Calculated properties

Sb substituting for Se (site 2 of 4) in WMoSSe2Te (P3m1) (1 in 12) was studied in B1WC (remark: doubtful: the moment doesn't fit the electron count, so bands are partly filled on this k-mesh), where its calculated energy of the lowest unoccupied state relative to the highest occupied state equals 0.000 eV, its total spin moment per cell equals 0.500 μB and its maximum spin magnetic moment on a single atom equals 0.147 μB. GaCrV₂O₆ (#146) was studied in HISS, where its calculated energy of the lowest unoccupied state relative to the highest occupied state equals 3.986 eV and its maximum spin magnetic moment on a single atom equals 2.575 μB. In₇P₂As₄Sb (#8) was studied in hybrid DFT (HSE06), where its calculated energy of the lowest unoccupied state relative to the highest occupied state equals 0.000 eV. Te substituting for Nb in fergusonite YNbO4 (C2/c) (1 in 8) was studied in DD-RSH-CAM, where its calculated energy of the lowest unoccupied state relative to the highest occupied state equals 2.764 eV, its total spin moment per cell equals 1 μB and its maximum spin magnetic moment on a single atom equals 0.228 μB. A Ge-on-Cd substitution in cadmium indate (CdIn₂O₄) (#141) (sublattice concentration 1/4) was studied in hybrid DFT (HSE06), where its calculated energy of the lowest unoccupied state relative to the highest occupied state equals 1.077 eV. A neutral Mg-site vacancy (site 2 of 2) in magnesium chromate (MgCrO₄) (#12) (supercell size: 24 atoms) was studied in HSE03, where its calculated energy of the lowest unoccupied state relative to the highest occupied state equals 1.376 eV, its total spin moment per cell equals 2 μB and its maximum spin magnetic moment on a single atom equals 0.709 μB. Within BLYP, a neutral Sb-on-In antisite in Al₂InAs₂Sb (#119) (supercell size: 54 atoms) is found to have a calculated energy of the lowest unoccupied state relative to the highest occupied state of 0.000 eV. Within DFT (r2SCAN), a neutral Ti-on-Rh antisite in Al₂RhIrFe₂Ti₂ (#115) (supercell size: 32 atoms) (remark: doubtful) is found to have a calculated energy of the lowest unoccupied state relative to the highest occupied state of 0.000 eV. As substituting for Hg in montroydite (HgO) (Pnma) (1 in 16) was studied in r2SCAN+rVV10, where its calculated energy of the lowest unoccupied state relative to the highest occupied state equals 0.000 eV. Bi2Sb2STe5 (P-1) was studied in rev-vdW-DF2, where its calculated energy of the lowest unoccupied state relative to the highest occupied state equals 0.077 eV. An In-on-Tl substitution (next to 3 S) in Tl₃SCl (#12) (sublattice concentration 1/18) was studied in r2SCAN+rVV10+SOC, where its calculated energy of the lowest unoccupied state relative to the highest occupied state equals 0.096 eV. A Sn-on-P substitution (next to 4 Ga) in Al₄Ga₂N₃P₃ (#156) (sublattice concentration 1/12) was studied in optPBE-vdW, where its calculated energy of the lowest unoccupied state relative to the highest occupied state equals 0.000 eV. Within RS-DDH, a neutral Cu interstitial in KMnSbCl6 (P312) (27-atom cell) is found to have a calculated energy of the lowest unoccupied state relative to the highest occupied state of 2.642 eV, a total spin moment per cell of 16 μB and a maximum spin magnetic moment on a single atom of 4.580 μB. MgCaP (#139) was studied in HSEsol, where its calculated energy of the lowest unoccupied state relative to the highest occupied state equals 0.091 eV. Within optB86b-vdW, a neutral native Hf interstitial in Hf₅S₆Se₂Te₂ (#8) (supercell size: 30 atoms) is found to have a calculated energy of the lowest unoccupied state relative to the highest occupied state of 0.000 eV. Within DD-RSH-CAM, Ga substituting for Cd in Cs2CdI4 (P21/m) (1 in 4) is found to have a calculated energy of the lowest unoccupied state relative to the highest occupied state of 2.284 eV, a total spin moment per cell of 1 μB and a maximum spin magnetic moment on a single atom of 0.318 μB. A Hg-on-Tl substitution in NbTlBa₂O₆ (#87) (sublattice concentration 1/4) was studied in DFT (r2SCAN), where its calculated energy of the lowest unoccupied state relative to the highest occupied state equals 0.000 eV. Within DFT-PBEsol, a Hg-on-Cu substitution (site 1 of 2) in enargite-type copper selenophosphate (sublattice concentration 1/12) is found to have a calculated energy of the lowest unoccupied state relative to the highest occupied state of 0.000 eV. A neutral Sb-on-In antisite (site 3 of 4) in In3As2Sb (Pmm2) (24-atom cell) was studied in hybrid DFT (HSE06), where its calculated energy of the lowest unoccupied state relative to the highest occupied state equals 0.000 eV. A P-on-N substitution (site 3 of 4) in Nb₅Ta₂N₇ (#187) (with 14.3% phosphorus) was studied in DFT-PBEsol, where its calculated energy of the lowest unoccupied state relative to the highest occupied state equals 0.000 eV. Within DFT (LDA), an As-on-Sb substitution (site 3 of 7) in Al₃Ga₂In₂Sb₇ (#1) (sublattice concentration 1/14) is found to have a calculated energy of the lowest unoccupied state relative to the highest occupied state of 0.188 eV. Within LDA+U, CrCdF₆ (#148) is found to have a calculated energy of the lowest unoccupied state relative to the highest occupied state of 1.390 eV. Within DFT (LDA), an As-on-Se substitution in HgCd₂S₂Se (#44) (sublattice concentration 1/5) (remark: doubtful: the moment doesn't fit the electron count, so bands are partly filled on this k-mesh) is found to have a calculated energy of the lowest unoccupied state relative to the highest occupied state of 0.000 eV. Li substituting for Si in ZrPdSi (Pnma) (1 in 8) was studied in DFT (r2SCAN), where its calculated energy of the lowest unoccupied state relative to the highest occupied state equals 0.000 eV. A neutral S-site vacancy (next to 4 Pb and 2 Sn) in Sn₂CdPbS₄ (#6) (supercell size: 32 atoms) was studied in PBEsol0, where its calculated energy of the lowest unoccupied state relative to the highest occupied state equals 0.712 eV. Zn₄Hg₃CdS₈ (#156) was studied in DFT (LDA), where its calculated energy of the lowest unoccupied state relative to the highest occupied state equals 0.126 eV. A Nb-on-Ca substitution in cubic calcium fluoride (with 12.5% niobium) was studied in DFT-PBEsol (remark: doubtful: the cell's symmetry or starting geometry may have kept it from a lower structure), where its calculated energy of the lowest unoccupied state relative to the highest occupied state equals 0.000 eV. Within DFT (r2SCAN), a neutral In-on-Sb antisite in InGaAsSb (I212121) (32-atom cell) is found to have a calculated energy of the lowest unoccupied state relative to the highest occupied state of 0.000 eV. Within HSE06+D3(BJ), a neutral In-site vacancy (site 1 of 3) in Ga₅In₃Se₆S₂ (#156) (supercell size: 48 atoms) (remark: doubtful: the run may have ended in a false, metastable or unconverged electronic or spin state) is found to have a calculated energy of the lowest unoccupied state relative to the highest occupied state of 0.000 eV. Within DFT (LDA), Ge substituting for Se in chalcopyrite AgGaSe2 (I-42d) (25% Ge) is found to have a calculated energy of the lowest unoccupied state relative to the highest occupied state of 0.000 eV. A Bi-on-Se substitution (site 6 of 7) in Sn₃GeSSe₇ (#156) (sublattice concentration 1/21) was studied in r2SCAN+rVV10, where its calculated energy of the lowest unoccupied state relative to the highest occupied state equals 0.000 eV. Within DFT-PBEsol, InGa2Sb3 (P3m1) is found to have a calculated energy of the lowest unoccupied state relative to the highest occupied state of 0.000 eV.